CsTcHCl6 in Cm by DFT-HSE06 -> computed bandgap energy 3.0 eV
Ti2W in P21/m by DFT-r2SCAN -> computed bandgap energy 0.0 eV
Na₅NiO₅C in Pmm2 by DFT-HSE06 -> computed bandgap energy 2.9 eV
PdNiLi₄Ge₂ in P4̄m2 by DFT-HSE06 -> computed bandgap energy 0.0 eV